DFT results

charge-compensated Ba-doped tetragonal ZrO2 (P42/nmc) with Ba on 3.12% of cation sites and vacancies on 1.56% of O sites, lattice-matched to the polar phase's (001) plane under -1% biaxial strain, own minimum-energy orientation, cation disorder from a single Zr31BaO63 SQS
functional: r2SCAN+rVV10
effective CN of Ba: 7.4
mean bond length of barium atoms: 2.574 Å
effective CN of Zr: 6.5
mean bond length of zirconium atoms: 2.142 Å
effective CN of O: 3.3
mean bond length of oxygen atoms: 2.144 Å

clean W(110) surface, reaction HfCl4 → HfCl3* + Cl* at a full inhibitor layer of dichlorodimethylsilane (bound by SiMe2Cl2 → SiC2H6* + 2 Cl*; 2.0 per nm²), less one molecule per cell,, 1.48 nm² supercell
functional: rev-vdW-DF2//r2SCAN+rVV10
remark: not checked against measurements; from a constrained structure, not a true saddle; the inhibitors move aside, over an unknown barrier
E_TS relative to the separated reactants: -2.40 eV
E_a from the adsorbed state: 0.21 eV
shift of the transition-state energy by the inhibitor, inhibited less uninhibited surface, each at its best site: 0.22 eV

amorphous SiO2 with 4.1 Si-CH3 groups/nm²
functional: r2SCAN ΔSCF on r2SCAN+rVV10 geometries
remark: its lab check passed, but had no case like this; one small patch, and a learned potential made the glass
vacuum-referenced Si 2p3/2 XPS binding energy of the interior component at a depth of roughly 5 Å (calibrated to a single measured peak): 108.09 eV
vacuum-referenced O 1s XPS binding energy of the interior component at a depth of roughly 5 Å (calibrated to a single measured peak): 537.34 eV

Rh(111) clean surface, reaction BCl3 → BCl2* + Cl* (dissociative adsorption), 0.99 nm² surface cell
functional: rev-vdW-DF2//r2SCAN+rVV10
remark: not checked against measurements; its electronic state is in doubt; r2SCAN+rVV10's magnetism here may be an artefact
E_ads of the unreacted molecule (negative = bound): -1.40 eV
energy of the product relative to the separated reactants: -2.07 eV
energy of the product at the best site found, relative to the separated reactants: -2.14 eV

clean Pt(111) surface, one impact of a neutral 6.8 eV Xe atom, angle to normal: 45°, impact parameters: 1.71 Å and 0.47 Å (two top-layer Pt atoms), slab temperature: 0 K, depth origin: topmost host atom, positive downward
functional: r2SCAN molecular dynamics
remark: one trajectory, not a mean
kinetic energy of the impinging particle at a simulation time of 1.3 fs: 6.86 eV
kinetic energy of the impinging particle at a simulation time of 24 fs: 6.89 eV
kinetic energy of the impinging particle at a simulation time of 44.4 fs: 6.90 eV
kinetic energy of the impinging particle at a simulation time of 64.9 fs: 6.81 eV
kinetic energy of the impinging particle at a simulation time of 85.6 fs: 6.40 eV
kinetic energy of the impinging particle at a simulation time of 107.8 fs: 4.73 eV

amorphous ternary oxide containing gallium and zinc in a mole ratio of 5 to 1, Zn atom (neighbours O at 1.94, 1.98, 2.10, 2.10 and 2.36 Å; nearest metal Ga at 2.81 Å; 7.09 Å from the defect) at an O vacancy holding one H (charge 0; as H on metal; the missing O was bonded to 3 Ga; nearest metals Ga at 1.7 Å, Ga at 1.8 Å, Ga at 2.4 Å, Ga at 3.4 Å and Ga at 3.7 Å)
functional: DFT-r2SCAN
remark: not checked against measurements; a learned potential made the glass; the isotropic part lacks core polarization; this form is never the stable one in HSE06
⁶⁷Zn isotropic hyperfine parameter A_iso: 7.4 MHz
⁶⁷Zn hyperfine coupling A_xx (smallest-magnitude principal value): 6.4 MHz
intermediate-magnitude principal component of the zinc-67 hyperfine interaction: 6.7 MHz
⁶⁷Zn hyperfine coupling A_zz (largest-magnitude principal value): 9.3 MHz

tantalum carbide (Fm-3m, No. 225), Cl hopping between interstitial positions, at rest Cl takes a site of C and pushes that atom out, under 1 bar each of HCl and H2, as if the solution stayed dilute and no compound formed
functional: r2SCAN+rVV10 + harmonic transition-state theory on rescaled r2SCAN geometries and vibrations
remark: not checked against measurements; the small cell strains the interstitial, raising its energy; the small cell strains the saddle, raising its energy; a lower path may have been missed
common logarithm of the permeability coefficient in atoms per metre per second at 100 °C: -153.4
common logarithm of the permeability coefficient in atoms per metre per second at 400 °C: -77.4
common logarithm of the permeability coefficient in atoms per metre per second at 800 °C: -42.2

α-alumina, complex of a Si atom occupying an Al lattice site and an O-site vacancy (SiAl–VO), charge -2, spin 1/2, about C1 symmetry, nucleus: O with 4 Al at 1.87 to 1.94 Å, 3.36 Å from the atom with the most spin
functional: r2SCAN on HSE06 geometries
N↑ − N↓ in the atom's Voronoi cell: 0.019 electrons